Computed values

Cu₄AgCo₃ (space group Cm); HSE06 (remark: doubtful: the cells may be in different spin or electronic states, so their differences needn't come from the stated change); D(E) averaged from about 0.2 eV below to about 0.2 eV above EF 0.260 states/eV per atom; spin polarization ratio near the Fermi energy -16.14 %; largest atomic spin magnetic moment 2.256 Bohr magnetons
Mo₅Ru₄Nb (space group P4/mmm); rSCAN; D(E) averaged from about 0.2 eV below to about 0.2 eV above EF 1.185 states/eV per atom
Au₂Yb (space group P6/mmm); HSE06; D(E) averaged from about 0.2 eV below to about 0.2 eV above EF 0.232 states/eV per atom; average band velocity magnitude at EF 11.60 10⁵ m/s
TiIn2AlO6 (space group R3); AM05; D(E) averaged from about 0.2 eV below to about 0.2 eV above EF 0.495 states/eV per atom; spin polarization ratio near the Fermi energy 90.93 %; largest atomic spin magnetic moment 0.672 Bohr magnetons
Hf3S5Te (space group P3m1), +3% shear strain between [11-20] and [0001]; LDA; D(E) averaged from about 0.2 eV below to about 0.2 eV above EF 0.197 states/eV per atom
Sn₂AgNi₃Sb (space group Cm); TASK; D(E) averaged from about 0.2 eV below to about 0.2 eV above EF 0.403 states/eV per atom
Au2NiIn (space group I4/mmm); HSE06; D(E) averaged from about 0.2 eV below to about 0.2 eV above EF 0.339 states/eV per atom; average band velocity magnitude at EF 11.07 10⁵ m/s; Voigt–Reuss–Hill shear modulus 21.73 GPa; E_Hill 61.95 GPa; elastic modulus C11 153.6 GPa; elastic modulus C12 127.9 GPa
CrPbF₆ (space group I4/mmm), in the unit cell of PbMoF₆; r²SCAN; D(E) averaged from about 0.2 eV below to about 0.2 eV above EF 0.708 states/eV per atom; spin polarization ratio near the Fermi energy 100 %
SnSbO4 (space group I-4m2), on the lattice of SnBiO4; r²SCAN; D(E) averaged from about 0.2 eV below to about 0.2 eV above EF 0.204 states/eV per atom
Ni2Cu3Au3 (space group P2/m); vdW-DF-cx; D(E) averaged from about 0.2 eV below to about 0.2 eV above EF 0.618 states/eV per atom; spin polarization ratio near the Fermi energy -22.08 %; largest atomic spin magnetic moment 0.226 Bohr magnetons
D019 GaFe₃, uud spin arrangement; PBEsol; D(E) averaged from about 0.2 eV below to about 0.2 eV above EF 1.353 states/eV per atom; spin polarization ratio near the Fermi energy 3.80 %; largest atomic spin magnetic moment 2.025 Bohr magnetons; total energy with respect to the ferromagnetically initialised state 196.1 meV per Fe atom [experimental value: GaFe3 (Fm-3m): ordered moment = 1.5 μB (for Fe, 298 K, site A)]
YLi2Sn2 (space group P4/nmm); HSE06 (remark: doubtful); D(E) averaged from about 0.2 eV below to about 0.2 eV above EF 0.325 states/eV per atom
AuPd₂Pt (space group P4/mmm), (001) in-plane biaxial strain of +2%; HSE12s+SOC; D(E) averaged from about 0.2 eV below to about 0.2 eV above EF 0.849 states/eV per atom; average band velocity magnitude at EF 3.847 10⁵ m/s; average in-plane stress (tensile positive) 2.000 GPa
CoIrMo (space group P2₁/m); r²SCAN; D(E) averaged from about 0.2 eV below to about 0.2 eV above EF 0.838 states/eV per atom
CdMg₂H₆ (space group Fm-3m); r²SCAN; D(E) averaged from about 0.2 eV below to about 0.2 eV above EF 0.090 states/eV per atom
Ta₂SiSeTe (space group P3m1), +2% strain along [1-100], no Poisson relaxation; OFR2; D(E) averaged from about 0.2 eV below to about 0.2 eV above EF 0.286 states/eV per atom